Relaxed structures from a DFT study of interstitial He at the coherent twin boundary on (111) in BP (F-43m); a rotation twin

They can include metastable forms, forms that only their symmetry keeps from distorting, and reference structures, such as a clean host or a free molecule. Many lattices were held, and may come from another functional. Learned potentials proposed many of the starting structures, and made any amorphous part.

A periodic cell with the fault and a point defect at one site (168 B, 1 He and 168 P atoms), relaxed in r2SCAN:
337
Lattice="9.6139 -5.5506 0 0 11.1011 0 0 0 36.678" pbc="T T T"
P 4.808 -2.775 1.937
P 8.012 -2.775 1.937
P 0.001 0.001 1.937
P 3.205 0.001 1.937
P 6.41 0.001 1.937
P 1.603 2.776 1.937
P 4.808 2.776 1.937
P 8.012 2.776 1.937
P 0.001 5.551 1.937
P 3.205 5.551 1.937
P 6.41 5.551 1.937
P 1.603 8.327 1.937
B 6.41 -3.7 2.591
B 1.603 -0.925 2.591
B 4.808 -0.924 2.59
B 8.012 -0.924 2.59
B 0.001 1.851 2.591
B 3.205 1.851 2.591
B 6.41 1.851 2.59
B 1.603 4.626 2.59
B 4.808 4.626 2.59
B 8.012 4.626 2.591
B 0.001 7.401 2.59
B 3.205 7.401 2.59
P 6.41 -3.7 4.552
P 1.603 -0.925 4.553
P 4.808 -0.925 4.552
P 8.012 -0.925 4.551
P 0.001 1.851 4.553
P 3.206 1.85 4.552
P 6.41 1.85 4.551
P 1.603 4.626 4.551
P 4.808 4.626 4.552
P 8.013 4.626 4.553
P 0.001 7.401 4.552
P 3.205 7.401 4.551
B 8.013 -4.625 5.207
B 3.206 -1.85 5.205
B 6.41 -1.85 5.205
B 1.603 0.925 5.206
B 4.808 0.925 5.205
B 8.013 0.925 5.205
B 0.001 3.701 5.205
B 3.206 3.701 5.205
B 6.41 3.7 5.205
B 1.604 6.476 5.205
B 4.808 6.476 5.205
B 0.001 9.251 5.207
P 8.012 -4.626 7.167
P 3.207 -1.851 7.165
P 6.411 -1.85 7.165
P 1.604 0.925 7.167
P 4.808 0.924 7.165
P 8.012 0.924 7.165
P 0.001 3.701 7.165
P 3.206 3.701 7.165
P 6.409 3.699 7.165
P 1.604 6.475 7.165
P 4.808 6.475 7.165
P 0.001 9.25 7.168
B 4.81 -2.777 7.82
B 8.013 -2.774 7.82
B 0.001 0 7.823
B 3.208 -0.001 7.82
B 6.411 -0.001 7.821
B 1.604 2.777 7.82
B 4.807 2.774 7.82
B 8.011 2.774 7.82
B 6.409 5.549 7.82
B 0.001 5.552 7.82
B 3.206 5.55 7.821
B 1.605 8.325 7.82
P 4.811 -2.777 9.804
P 8.013 -2.773 9.804
P 0.002 -0.001 9.81
P 3.209 -0.002 9.804
P 6.411 -0.001 9.807
P 1.604 2.778 9.804
P 4.806 2.773 9.804
P 8.01 2.773 9.804
P 3.206 5.55 9.807
P 6.408 5.548 9.804
P 0.002 5.552 9.804
P 1.607 8.323 9.804
B 8.007 -4.623 10.459
B 3.21 -1.853 10.462
B 6.411 -1.85 10.467
B 1.61 0.928 10.459
B 4.809 0.924 10.466
B 8.012 0.924 10.467
B 0.002 3.705 10.463
B 3.206 3.7 10.467
B 6.407 3.697 10.462
B 1.605 6.474 10.467
B 4.808 6.474 10.466
B 0.002 9.243 10.459
P 7.992 -4.614 12.411
P 3.224 -1.861 12.421
P 6.412 -1.848 12.428
P 1.626 0.936 12.411
P 4.811 0.922 12.427
P 8.01 0.923 12.428
P 0.002 3.72 12.421
P 3.206 3.702 12.428
P 6.393 3.689 12.421
P 1.607 6.473 12.428
P 4.806 6.473 12.428
P 0.002 9.225 12.411
B 6.402 -3.696 13.081
B 1.639 -0.947 13.069
B 4.814 -0.926 13.083
B 8.011 -0.922 13.083
B 6.408 1.845 13.083
B 0.002 1.889 13.069
B 3.215 1.854 13.08
B 1.606 4.628 13.083
B 4.804 4.625 13.083
B 7.978 4.604 13.069
B 0.002 7.389 13.081
B 3.209 7.395 13.083
He 0.002 -0.001 13.74
P 6.412 -3.702 15.047
P 4.813 -0.928 15.047
P 8.012 -0.921 15.048
P 3.205 1.848 15.047
P 6.407 1.846 15.047
P 1.605 4.629 15.048
P 4.804 4.623 15.047
P 0.001 7.401 15.047
P 3.21 7.397 15.047
P 1.626 -0.939 15.066
P 0.001 1.875 15.066
P 7.991 4.611 15.066
B 4.81 -2.777 15.702
B 8.009 -2.767 15.708
B 0.001 -0.001 15.745
B 3.215 -0.002 15.708
B 6.41 -0.001 15.702
B 1.607 2.783 15.708
B 4.806 2.773 15.702
B 8.007 2.766 15.708
B 3.206 5.55 15.702
B 6.401 5.548 15.708
B 0.001 5.552 15.702
B 1.61 8.317 15.708
P 4.808 -2.776 17.666
P 8.01 -2.774 17.67
P 0.001 -0.001 17.688
P 3.209 0 17.67
P 6.41 -0.001 17.666
P 1.606 2.777 17.67
P 4.808 2.774 17.666
P 8.012 2.771 17.67
P 3.205 5.55 17.666
P 0.001 5.55 17.666
P 6.407 5.55 17.67
P 1.604 8.322 17.67
B 8.009 -4.624 18.326
B 3.206 -1.851 18.321
B 6.409 -1.85 18.322
B 1.606 0.926 18.326
B 4.809 0.925 18.323
B 8.012 0.923 18.322
B 0.001 3.7 18.321
B 3.207 3.701 18.323
B 6.409 3.699 18.321
B 1.603 6.474 18.322
B 4.806 6.476 18.322
B 0.001 9.246 18.326
P 8.01 -4.624 20.286
P 3.205 -1.851 20.284
P 6.409 -1.85 20.284
P 1.605 0.926 20.286
P 4.809 0.925 20.284
P 8.012 0.924 20.284
P 0 3.7 20.283
P 3.206 3.7 20.284
P 6.41 3.7 20.283
P 1.603 6.474 20.284
P 4.806 6.475 20.284
P 0.001 9.248 20.286
B 6.408 -3.7 20.939
B 1.603 -0.926 20.938
B 4.807 -0.925 20.938
B 8.011 -0.926 20.938
B 6.41 1.85 20.938
B 0 1.85 20.937
B 3.206 1.85 20.939
B 1.603 4.625 20.938
B 4.808 4.625 20.938
B 8.012 4.625 20.937
B 0 7.399 20.939
B 3.204 7.4 20.938
P 6.408 -3.7 22.9
P 1.602 -0.926 22.899
P 4.807 -0.925 22.899
P 8.011 -0.925 22.899
P 0 1.85 22.899
P 3.205 1.85 22.9
P 6.409 1.85 22.899
P 1.602 4.625 22.899
P 4.807 4.625 22.899
P 8.011 4.625 22.899
P 0 7.4 22.9
P 3.204 7.4 22.899
B 4.806 -2.776 23.553
B 8.011 -2.775 23.553
B 0 0 23.552
B 3.205 0 23.553
B 6.409 0 23.553
B 1.602 2.775 23.553
B 4.807 2.775 23.553
B 8.011 2.775 23.553
B 0 5.55 23.553
B 3.204 5.55 23.553
B 6.409 5.551 23.553
B 1.602 8.325 23.553
P 4.806 -2.775 25.513
P 8.011 -2.775 25.513
P 0 0 25.513
P 3.204 0 25.513
P 6.409 0 25.513
P 1.602 2.775 25.513
P 4.807 2.776 25.513
P 8.011 2.775 25.513
P 0 5.55 25.513
P 3.204 5.55 25.513
P 6.409 5.551 25.513
P 1.602 8.326 25.513
B 8.011 -4.625 26.168
B 3.204 -1.85 26.168
B 6.409 -1.85 26.168
B 1.602 0.925 26.168
B 4.807 0.925 26.168
B 8.011 0.925 26.168
B 0 3.7 26.168
B 3.204 3.7 26.168
B 6.409 3.7 26.168
B 1.602 6.476 26.168
B 4.806 6.476 26.168
B 0 9.251 26.168
P 8.011 -4.625 28.152
P 3.204 -1.85 28.153
P 6.409 -1.85 28.153
P 1.602 0.925 28.153
P 4.806 0.926 28.153
P 8.011 0.925 28.153
P 0 3.701 28.153
P 3.204 3.701 28.153
P 6.409 3.701 28.153
P 1.602 6.476 28.153
P 4.806 6.476 28.153
P 0 9.251 28.152
B 4.807 -2.775 28.812
B 8.011 -2.775 28.811
B 0 0 28.811
B 3.204 0 28.811
B 6.409 0 28.811
B 1.602 2.776 28.811
B 4.807 2.776 28.811
B 8.011 2.776 28.811
B 0 5.551 28.812
B 3.204 5.551 28.811
B 6.409 5.551 28.811
B 1.602 8.326 28.811
P 4.807 -2.775 30.77
P 8.011 -2.775 30.77
P 0 0.001 30.77
P 3.204 0.001 30.77
P 6.409 0.001 30.77
P 1.602 2.776 30.77
P 4.807 2.776 30.77
P 8.011 2.776 30.77
P 0 5.551 30.77
P 3.204 5.551 30.77
P 6.409 5.551 30.77
P 1.602 8.327 30.77
B 6.409 -3.7 31.423
B 1.602 -0.924 31.423
B 4.807 -0.924 31.423
B 8.011 -0.924 31.423
B 0 1.851 31.423
B 3.204 1.851 31.423
B 6.409 1.851 31.423
B 1.602 4.626 31.423
B 4.807 4.626 31.423
B 8.011 4.626 31.423
B 0 7.401 31.423
B 3.204 7.402 31.423
P 6.409 -3.699 33.385
P 1.602 -0.924 33.385
P 4.807 -0.924 33.385
P 8.012 -0.924 33.384
P 0 1.851 33.385
P 3.204 1.851 33.385
P 6.409 1.851 33.384
P 1.602 4.626 33.385
P 4.807 4.627 33.385
P 8.012 4.626 33.385
P 0 7.402 33.385
P 3.205 7.402 33.385
B 8.012 -4.625 34.038
B 3.205 -1.849 34.038
B 6.409 -1.849 34.038
B 1.602 0.926 34.038
B 4.807 0.926 34.038
B 8.012 0.926 34.038
B 0 3.701 34.038
B 3.205 3.701 34.038
B 6.409 3.701 34.038
B 1.602 6.477 34.038
B 4.807 6.477 34.038
B 0 9.252 34.038
P 8.012 -4.625 36
P 3.205 -1.849 36
P 6.409 -1.849 36
P 1.602 0.926 36
P 4.807 0.926 36
P 8.012 0.926 36
P 0 3.701 36
P 3.205 3.701 36
P 6.409 3.701 36
P 1.603 6.477 36
P 4.807 6.477 36
P 0 9.252 36
B 4.807 -2.774 36.653
B 8.012 -2.774 36.653
B 0 0.001 36.653
B 3.205 0.001 36.653
B 6.41 0.001 36.653
B 1.603 2.776 36.653
B 4.807 2.776 36.653
B 8.012 2.776 36.653
B 0 5.551 36.653
B 3.205 5.551 36.653
B 6.41 5.551 36.653
B 1.603 8.327 36.653

A periodic cell with the fault and a point defect at one site (168 B, 1 He and 168 P atoms), relaxed in r2SCAN:
337
Lattice="9.6139 -5.5506 0 0 11.1011 0 0 0 36.678" pbc="T T T"
P 4.808 -2.775 1.937
P 8.012 -2.775 1.937
P 0.001 0 1.937
P 3.205 0 1.937
P 6.41 0 1.937
P 1.603 2.776 1.937
P 4.808 2.776 1.937
P 8.012 2.775 1.937
P 0.001 5.551 1.937
P 3.205 5.551 1.937
P 6.41 5.551 1.937
P 1.603 8.326 1.937
B 6.41 -3.7 2.59
B 1.603 -0.925 2.59
B 4.808 -0.925 2.59
B 8.012 -0.925 2.59
B 0.001 1.851 2.59
B 3.205 1.851 2.591
B 6.41 1.851 2.59
B 1.603 4.626 2.591
B 4.808 4.626 2.591
B 8.012 4.626 2.59
B 0.001 7.401 2.59
B 3.205 7.401 2.59
P 6.41 -3.7 4.552
P 1.603 -0.925 4.552
P 4.808 -0.925 4.552
P 8.012 -0.925 4.552
P 0 1.851 4.552
P 3.205 1.851 4.552
P 6.41 1.851 4.552
P 1.603 4.626 4.552
P 4.807 4.626 4.552
P 8.012 4.626 4.552
P 0 7.401 4.552
P 3.205 7.401 4.552
B 8.012 -4.625 5.205
B 3.205 -1.85 5.205
B 6.41 -1.85 5.205
B 1.603 0.926 5.205
B 4.808 0.925 5.205
B 8.012 0.926 5.205
B 0.001 3.701 5.205
B 3.205 3.701 5.205
B 6.41 3.701 5.206
B 1.603 6.476 5.206
B 4.808 6.476 5.205
B 0 9.251 5.205
P 8.011 -4.625 7.165
P 6.41 -1.85 7.166
P 3.205 -1.85 7.166
P 1.602 0.925 7.166
P 4.807 0.925 7.166
P 8.012 0.925 7.165
P 0 3.701 7.166
P 3.205 3.701 7.166
P 6.409 3.701 7.166
P 1.602 6.476 7.166
P 4.807 6.477 7.165
P 0 9.251 7.165
B 4.807 -2.775 7.821
B 8.012 -2.775 7.821
B -0.001 0 7.82
B 3.205 0 7.82
B 6.411 0 7.82
B 1.602 2.776 7.82
B 4.807 2.776 7.82
B 8.012 2.776 7.821
B 0 5.551 7.821
B 3.205 5.552 7.82
B 6.409 5.551 7.821
B 1.602 8.327 7.821
P 4.807 -2.774 9.806
P 8.011 -2.775 9.806
P 3.205 0 9.805
P 6.411 0 9.804
P 1.602 2.776 9.805
P 4.808 2.776 9.805
P 8.012 2.775 9.806
P 0.001 5.551 9.806
P 3.205 5.553 9.804
P 6.409 5.551 9.806
P 9.612 5.55 9.804
P 1.602 8.327 9.806
B 8.011 -4.625 10.465
B 3.204 -1.85 10.465
B 6.41 -1.85 10.465
B 1.6 0.924 10.461
B 4.81 0.924 10.46
B 8.012 0.925 10.465
B 0 3.701 10.465
B 3.205 3.704 10.46
B 6.41 3.701 10.465
B 1.602 6.477 10.464
B 4.807 6.477 10.465
B -0.001 9.251 10.465
P 8.011 -4.625 12.424
P 3.205 -1.85 12.425
P 6.41 -1.85 12.424
P 1.598 0.923 12.417
P 4.811 0.923 12.417
P 8.012 0.925 12.424
P -0.001 3.701 12.424
P 3.205 3.706 12.417
P 6.41 3.701 12.425
P 9.613 3.7 12.424
P 1.602 6.477 12.424
P 4.807 6.477 12.424
B 3.204 1.851 13.047
B 6.409 -3.7 13.08
B 9.612 -3.7 13.077
B 4.808 -0.926 13.077
B 8.011 -0.924 13.08
B 6.411 1.85 13.077
B 1.602 4.628 13.077
B 4.807 4.628 13.077
B 8.012 4.626 13.08
B 0 7.401 13.079
B 3.204 7.401 13.08
B 1.601 10.175 13.077
P 6.409 -3.7 15.043
P 9.608 -3.699 15.039
P 4.809 -0.931 15.039
P 8.009 -0.924 15.044
P 3.204 1.85 14.982
P 6.415 1.852 15.04
P 1.598 4.63 15.04
P 4.811 4.63 15.04
P 8.013 4.627 15.043
P 0 7.401 15.043
P 3.204 7.399 15.044
P 1.6 10.171 15.039
B 8.007 -2.774 15.698
B 0.001 0.001 15.699
B 3.204 -0.018 15.685
B 6.407 0.001 15.699
B 9.611 0.002 15.698
B 1.586 2.784 15.686
B 4.822 2.784 15.686
B 8.015 2.777 15.698
B 3.205 5.549 15.699
B 6.412 5.553 15.698
B 1.601 8.322 15.698
B 4.807 8.322 15.698
He 3.204 1.851 17.006
P 8.003 -2.774 17.663
P 3.205 -0.058 17.683
P 6.413 -0.002 17.665
P 9.609 0.007 17.663
P 1.552 2.805 17.683
P 4.857 2.805 17.683
P 8.02 2.777 17.663
P 9.61 5.549 17.664
P 3.205 5.556 17.665
P 6.415 5.557 17.663
P 1.6 8.319 17.663
P 4.81 8.319 17.663
B 8.012 -4.621 18.318
B 6.406 -1.852 18.318
B 9.587 -1.834 18.329
B 1.588 0.917 18.329
B 4.821 0.917 18.33
B 8.011 0.929 18.318
B 3.205 3.718 18.33
B 6.436 3.716 18.329
B 1.599 6.474 18.318
B 4.81 6.474 18.318
B 0.003 9.249 18.318
B 3.205 9.22 18.329
P 8.012 -4.624 20.282
P 6.408 -1.851 20.282
P 9.608 -1.846 20.289
P 1.599 0.923 20.286
P 4.811 0.923 20.286
P 8.012 0.926 20.282
P 3.205 3.705 20.286
P 6.416 3.704 20.289
P 1.602 6.475 20.282
P 4.808 6.475 20.282
P 3.205 9.244 20.289
P 0.001 9.251 20.282
B 6.409 -3.7 20.937
B 9.612 -3.699 20.939
B 4.807 -0.927 20.939
B 8.008 -0.923 20.94
B 3.205 1.85 20.934
B 6.411 1.852 20.939
B 1.6 4.627 20.939
B 4.809 4.627 20.939
B 8.015 4.628 20.94
B 0 7.401 20.937
B 3.205 7.397 20.94
B 1.603 10.174 20.939
P 6.41 -3.7 22.899
P 1.603 -0.926 22.9
P 4.807 -0.926 22.9
P 8.01 -0.924 22.901
P 0 1.851 22.9
P 3.205 1.85 22.897
P 6.411 1.851 22.9
P 1.602 4.626 22.9
P 4.809 4.626 22.9
P 8.014 4.627 22.901
P 0.001 7.401 22.899
P 3.205 7.399 22.901
B 4.807 -2.776 23.554
B 8.011 -2.775 23.553
B 0.002 0.001 23.554
B 3.205 0 23.552
B 6.409 0.001 23.554
B 1.603 2.775 23.552
B 4.808 2.776 23.552
B 8.013 2.776 23.553
B 3.205 5.55 23.554
B 0 5.551 23.554
B 6.411 5.551 23.553
B 1.603 8.325 23.553
P 4.808 -2.776 25.514
P 8.012 -2.775 25.514
P 0.002 0 25.514
P 3.206 0 25.513
P 6.41 0 25.514
P 1.603 2.775 25.513
P 4.808 2.775 25.513
P 8.013 2.775 25.514
P 3.206 5.55 25.514
P 0.001 5.551 25.514
P 6.411 5.551 25.514
P 1.603 8.326 25.514
B 8.013 -4.625 26.168
B 3.206 -1.85 26.168
B 6.41 -1.85 26.169
B 1.604 0.925 26.168
B 4.807 0.925 26.168
B 8.012 0.925 26.169
B 0.001 3.7 26.168
B 3.206 3.7 26.168
B 6.41 3.7 26.168
B 1.603 6.475 26.168
B 4.808 6.475 26.169
B 0.001 9.251 26.168
P 8.013 -4.626 28.153
P 3.206 -1.85 28.153
P 6.41 -1.85 28.153
P 1.604 0.925 28.153
P 4.808 0.925 28.153
P 8.013 0.925 28.153
P 0.001 3.7 28.153
P 3.206 3.7 28.153
P 6.41 3.7 28.153
P 1.603 6.475 28.153
P 4.808 6.475 28.153
P 0.001 9.251 28.153
B 4.808 -2.775 28.812
B 8.013 -2.775 28.811
B 0.001 0 28.812
B 3.206 0 28.812
B 6.41 0 28.812
B 1.604 2.775 28.812
B 4.808 2.775 28.812
B 8.013 2.775 28.811
B 0.001 5.55 28.812
B 3.206 5.55 28.812
B 6.411 5.55 28.812
B 1.604 8.326 28.811
P 4.808 -2.776 30.77
P 8.013 -2.775 30.77
P 0.001 0 30.77
P 3.206 0 30.77
P 6.41 0 30.77
P 1.603 2.775 30.77
P 4.808 2.775 30.77
P 8.013 2.775 30.77
P 0.001 5.55 30.77
P 3.206 5.55 30.77
P 6.41 5.55 30.77
P 1.603 8.326 30.77
B 6.411 -3.7 31.423
B 1.604 -0.925 31.423
B 4.808 -0.925 31.423
B 8.013 -0.925 31.423
B 0.001 1.85 31.424
B 3.206 1.85 31.424
B 6.411 1.85 31.423
B 1.604 4.625 31.423
B 4.808 4.625 31.423
B 8.013 4.625 31.423
B 0.001 7.401 31.423
B 3.206 7.401 31.423
P 6.41 -3.7 33.385
P 1.603 -0.925 33.385
P 4.808 -0.925 33.385
P 8.013 -0.925 33.385
P 0.001 1.85 33.385
P 3.206 1.85 33.385
P 6.41 1.85 33.385
P 1.603 4.626 33.385
P 4.808 4.625 33.385
P 8.013 4.625 33.385
P 0.001 7.401 33.385
P 3.206 7.401 33.385
B 8.013 -4.625 34.038
B 3.206 -1.85 34.038
B 6.41 -1.85 34.038
B 1.603 0.925 34.038
B 4.808 0.925 34.038
B 8.013 0.925 34.038
B 0.001 3.7 34.038
B 3.206 3.7 34.038
B 6.41 3.7 34.038
B 1.603 6.476 34.038
B 4.808 6.476 34.038
B 0.001 9.251 34.038
P 8.012 -4.625 36
P 3.205 -1.85 36
P 6.41 -1.85 36
P 1.603 0.925 36
P 4.808 0.925 36
P 8.012 0.925 36
P 0.001 3.701 36
P 3.205 3.701 36
P 6.41 3.7 36
P 1.603 6.476 36
P 4.808 6.476 36
P 0.001 9.251 36
B 4.808 -2.775 36.653
B 8.013 -2.775 36.653
B 0.001 0 36.653
B 3.205 0 36.653
B 6.41 0 36.653
B 1.603 2.775 36.653
B 4.808 2.775 36.653
B 8.012 2.775 36.653
B 0.001 5.551 36.653
B 3.206 5.551 36.653
B 6.41 5.551 36.653
B 1.603 8.326 36.653

A periodic cell with the fault and a point defect at one site (168 B, 1 He and 168 P atoms), relaxed in r2SCAN:
337
Lattice="9.6139 -5.5506 0 0 11.1011 0 0 0 36.678" pbc="T T T"
P 4.808 -2.775 1.935
P 8.012 -2.774 1.935
P 0.001 0.001 1.935
P 3.205 0.001 1.937
P 6.409 0.001 1.935
P 1.603 2.776 1.937
P 4.807 2.776 1.937
P 8.013 2.776 1.935
P 0 5.551 1.936
P 3.205 5.55 1.935
P 6.41 5.551 1.935
P 1.603 8.326 1.935
B 6.41 -3.7 2.59
B 1.603 -0.925 2.589
B 4.808 -0.925 2.589
B 8.011 -0.924 2.588
B 0 1.851 2.589
B 3.205 1.851 2.593
B 6.41 1.851 2.59
B 1.602 4.626 2.59
B 4.808 4.626 2.59
B 8.014 4.627 2.588
B 0.001 7.401 2.59
B 3.205 7.4 2.588
P 8.01 -0.923 4.549
P 8.015 4.627 4.549
P 3.205 7.398 4.549
P 6.41 -3.7 4.552
P 1.603 -0.926 4.551
P 4.807 -0.926 4.551
P -0.001 1.851 4.551
P 3.205 1.851 4.556
P 6.411 1.851 4.552
P 1.602 4.626 4.551
P 4.809 4.626 4.551
P 0.001 7.401 4.552
B 8.012 -4.625 5.206
B 6.409 -1.85 5.206
B 9.61 -1.847 5.201
B 1.601 0.924 5.206
B 4.81 0.924 5.207
B 8.013 0.926 5.206
B 3.205 3.703 5.207
B 6.415 3.704 5.201
B 1.603 6.476 5.206
B 4.808 6.476 5.206
B 3.205 9.246 5.201
B 0.001 9.251 5.206
P 8.011 -4.623 7.168
P 6.409 -1.852 7.168
P 9.599 -1.841 7.16
P 1.592 0.919 7.166
P 4.819 0.919 7.166
P 8.013 0.927 7.168
P 3.205 3.713 7.166
P 6.425 3.709 7.16
P 1.601 6.476 7.168
P 4.81 6.476 7.169
P 0.002 9.25 7.169
P 3.205 9.234 7.16
B 8.008 -2.774 7.824
B 3.206 -0.038 7.817
B 6.417 -0.004 7.824
B 9.612 0.003 7.824
B 1.57 2.795 7.817
B 4.841 2.795 7.817
B 8.016 2.777 7.824
B 9.608 5.547 7.825
B 3.206 5.558 7.824
B 6.413 5.554 7.824
B 1.602 8.322 7.824
B 4.809 8.323 7.824
He 3.204 1.852 8.788
P 8.007 -2.774 9.812
P 3.205 -0.046 9.825
P 6.413 -0.002 9.81
P 9.611 0.004 9.812
P 1.563 2.799 9.825
P 4.848 2.798 9.825
P 8.017 2.777 9.812
P 9.611 5.549 9.811
P 3.205 5.554 9.81
P 6.414 5.555 9.812
P 1.601 8.321 9.812
P 4.809 8.321 9.812
B 8.012 -4.623 10.471
B 6.407 -1.851 10.471
B 9.595 -1.839 10.483
B 1.598 0.922 10.468
B 4.812 0.922 10.468
B 8.012 0.928 10.471
B 3.205 3.706 10.468
B 6.429 3.712 10.483
B 1.601 6.474 10.471
B 4.809 6.474 10.471
B 0.003 9.25 10.472
B 3.205 9.229 10.483
P 8.013 -4.625 12.432
P 6.409 -1.85 12.432
P 9.608 -1.847 12.439
P 1.602 0.925 12.429
P 4.809 0.925 12.429
P 8.012 0.926 12.432
P 3.205 3.702 12.429
P 6.416 3.704 12.439
P 1.602 6.475 12.432
P 4.808 6.475 12.432
P 3.205 9.244 12.439
P 0.002 9.251 12.432
B 6.41 -3.7 13.086
B 1.603 -0.926 13.086
B 4.807 -0.926 13.086
B 8.008 -0.923 13.09
B 0 1.851 13.086
B 3.205 1.85 13.081
B 6.41 1.851 13.086
B 1.602 4.626 13.086
B 4.808 4.626 13.086
B 8.015 4.627 13.09
B 0 7.401 13.086
B 3.205 7.397 13.09
P 6.41 -3.701 15.047
P 1.603 -0.925 15.048
P 4.807 -0.926 15.048
P 3.205 1.85 15.045
P 0.001 1.85 15.048
P 6.41 1.85 15.048
P 1.603 4.625 15.048
P 4.808 4.625 15.048
P 0.001 7.4 15.048
P 8.01 -0.924 15.05
P 8.014 4.626 15.05
P 3.205 7.399 15.05
B 4.807 -2.776 15.702
B 8.012 -2.775 15.702
B 0.001 0 15.703
B 3.205 0 15.701
B 6.409 0 15.703
B 1.603 2.775 15.701
B 4.807 2.775 15.701
B 8.012 2.775 15.702
B 3.205 5.549 15.703
B 0 5.55 15.702
B 6.41 5.55 15.702
B 1.603 8.325 15.702
P 4.807 -2.776 17.664
P 8.012 -2.776 17.664
P 0.001 0 17.664
P 3.205 0 17.663
P 6.409 0 17.665
P 1.603 2.775 17.663
P 4.807 2.775 17.663
P 8.012 2.775 17.664
P 3.205 5.549 17.665
P 0 5.55 17.664
P 6.41 5.55 17.664
P 1.602 8.325 17.664
B 8.012 -4.626 18.318
B 3.205 -1.851 18.317
B 6.409 -1.851 18.318
B 1.603 0.925 18.318
B 4.807 0.925 18.318
B 8.012 0.925 18.318
B 0 3.7 18.317
B 3.205 3.699 18.318
B 6.409 3.7 18.317
B 1.603 6.475 18.318
B 4.807 6.475 18.318
B 0 9.25 18.318
P 8.012 -4.626 20.28
P 3.205 -1.851 20.279
P 6.409 -1.851 20.279
P 1.603 0.924 20.28
P 4.807 0.925 20.28
P 8.012 0.924 20.28
P 0 3.7 20.279
P 3.205 3.7 20.28
P 6.409 3.7 20.279
P 1.603 6.475 20.279
P 4.807 6.475 20.28
P 0 9.25 20.28
B 6.409 -3.701 20.933
B 1.603 -0.926 20.933
B 4.807 -0.926 20.933
B 8.012 -0.926 20.933
B 0 1.85 20.933
B 3.205 1.85 20.933
B 6.409 1.85 20.933
B 1.602 4.625 20.933
B 4.807 4.625 20.933
B 8.012 4.625 20.933
B 0 7.4 20.933
B 3.205 7.4 20.933
P 6.409 -3.701 22.895
P 1.602 -0.926 22.895
P 4.807 -0.926 22.895
P 8.012 -0.926 22.895
P 0 1.849 22.895
P 3.205 1.849 22.895
P 6.409 1.85 22.895
P 1.602 4.625 22.895
P 4.807 4.625 22.895
P 8.012 4.625 22.895
P 0 7.4 22.895
P 3.205 7.4 22.895
B 4.807 -2.776 23.549
B 8.011 -2.776 23.549
B 0 -0.001 23.548
B 3.204 -0.001 23.549
B 6.409 -0.001 23.548
B 1.602 2.775 23.549
B 4.807 2.775 23.549
B 8.011 2.775 23.549
B 0 5.55 23.549
B 3.205 5.55 23.549
B 6.409 5.55 23.549
B 1.602 8.325 23.549
P 4.807 -2.776 25.509
P 8.011 -2.776 25.51
P 0 -0.001 25.509
P 3.204 -0.001 25.51
P 6.409 -0.001 25.509
P 1.602 2.775 25.51
P 4.807 2.775 25.509
P 8.011 2.775 25.509
P 0 5.55 25.509
P 3.204 5.55 25.509
P 6.409 5.55 25.509
P 1.602 8.325 25.51
B 8.011 -4.626 26.164
B 3.204 -1.851 26.164
B 6.409 -1.851 26.164
B 1.602 0.924 26.164
B 4.807 0.924 26.164
B 8.011 0.924 26.164
B 0 3.7 26.164
B 3.204 3.7 26.164
B 6.409 3.7 26.164
B 1.602 6.475 26.164
B 4.807 6.475 26.164
B 0 9.25 26.164
P 8.011 -4.626 28.149
P 3.204 -1.851 28.149
P 6.409 -1.851 28.15
P 1.602 0.924 28.149
P 4.807 0.924 28.149
P 8.011 0.924 28.149
P 0 3.7 28.149
P 3.204 3.7 28.15
P 6.409 3.699 28.149
P 1.602 6.475 28.149
P 4.807 6.475 28.149
P 0 9.25 28.149
B 4.807 -2.776 28.808
B 8.011 -2.776 28.808
B 0 -0.001 28.808
B 3.205 -0.001 28.808
B 6.409 -0.001 28.808
B 1.602 2.775 28.808
B 4.807 2.775 28.808
B 8.011 2.775 28.808
B 0 5.55 28.808
B 3.204 5.55 28.808
B 6.409 5.55 28.808
B 1.602 8.325 28.808
P 4.807 -2.776 30.767
P 8.012 -2.776 30.767
P 0 -0.001 30.767
P 3.205 -0.001 30.767
P 6.409 -0.001 30.767
P 1.602 2.775 30.767
P 4.807 2.775 30.767
P 8.012 2.775 30.767
P 0 5.55 30.767
P 3.205 5.55 30.767
P 6.409 5.55 30.767
P 1.602 8.325 30.767
B 6.409 -3.701 31.421
B 1.602 -0.926 31.421
B 4.807 -0.926 31.421
B 8.012 -0.926 31.421
B 0 1.85 31.421
B 3.205 1.85 31.42
B 6.409 1.85 31.421
B 1.602 4.625 31.421
B 4.807 4.625 31.421
B 8.012 4.625 31.421
B 0 7.4 31.421
B 3.205 7.4 31.421
P 6.41 -3.701 33.382
P 1.603 -0.925 33.382
P 4.807 -0.925 33.382
P 8.012 -0.925 33.382
P 0.001 1.85 33.382
P 3.205 1.85 33.382
P 6.41 1.85 33.382
P 1.603 4.625 33.382
P 4.807 4.625 33.382
P 8.012 4.625 33.382
P 0 7.4 33.382
P 3.205 7.401 33.382
B 8.012 -4.626 34.036
B 3.205 -1.85 34.036
B 6.41 -1.85 34.036
B 1.603 0.925 34.036
B 4.807 0.925 34.036
B 8.012 0.925 34.036
B 0.001 3.7 34.036
B 3.205 3.7 34.036
B 6.41 3.7 34.036
B 1.603 6.475 34.036
B 4.807 6.475 34.036
B 0.001 9.251 34.036
P 8.012 -4.625 35.998
P 3.205 -1.85 35.998
P 6.41 -1.85 35.998
P 1.603 0.926 35.998
P 4.807 0.926 35.998
P 8.012 0.925 35.998
P 0.001 3.701 35.998
P 3.205 3.7 35.998
P 6.41 3.701 35.998
P 1.603 6.476 35.998
P 4.807 6.476 35.998
P 0.001 9.251 35.998
B 4.808 -2.775 36.652
B 8.012 -2.775 36.651
B 0.001 0.001 36.651
B 3.205 0.001 36.652
B 6.409 0.001 36.651
B 1.603 2.776 36.652
B 4.807 2.776 36.652
B 8.012 2.776 36.651
B 0 5.551 36.652
B 3.205 5.55 36.651
B 6.41 5.551 36.651
B 1.603 8.326 36.651
